* RuNiSi4 [P4/mmm, #123], (101) surface, thickness t = 12.7 Å: PBEsol work function 5.04 eV
* TaVP2 [Imm2, #44], (010) surface, thickness t = 4.9 Å: r2SCAN work function 4.79 eV
* TaWSe4 [C2/m, #12], sheet, layer count 3: WC work function 5.51 eV
* Ir2NiSi6 [I4/mmm, #139], (100) surface, thickness t = 3.9 Å: r2SCAN work function 4.80 eV
* TiCo2Mn [Fm-3m, #225], (110) surface, thickness t = 8.0 Å: r2SCAN (remark: doubtful) work function 4.52 eV
* TaAsP [C2/m, #12], (100) surface, thickness t = 15.9 Å: PBEsol work function 4.82 eV
* Ti3CrN4 [C2/m, #12], (010) surface, thickness t = 4.4 Å: optB88-vdW work function 3.59 eV
* YPtGa3 [I-4m2, #119], (100) surface, thickness t = 8.1 Å: PBE work function 4.19 eV
* ReFe3 [P6_3/mmc, #194], (0001) surface, thickness t = 8.0 Å: r2SCAN (remark: doubtful) work function 5.17 eV
* CoAgAs2 [P-3m1, #164], (11-20) surface, thickness t = 7.6 Å: PBE work function 4.77 eV
* ordered Zr0.5Ti0.5Ge [R-3m, #166], (11-20) surface, thickness t = 5.7 Å: revPBE work function 3.92 eV
* GeSb2Te4, Pb substituting for Sb (site 2 of 2) in a sheet, 12.5% Pb: PBEsol (remark: doubtful) work function 4.78 eV
* ε-iron monosilicide [P2_13, #198], (001) surface, thickness t = 4.4 Å: PBE (remark: doubtful) work function 4.73 eV
* ZnIn2 [I4/mcm, #140], (101) surface, thickness t = 4.3 Å: PBE work function 3.99 eV
* Ag2CuAl [Cm], (010) surface, 8.9 Å film: LDA work function 4.09 eV
* molybdenum mononitride [I4/mmm, #139], (110) surface, thickness t = 6.0 Å: LDA work function 3.91 eV [lab value: MoN (phase not stated): work function 5.33 eV (capacitor top electrode material)]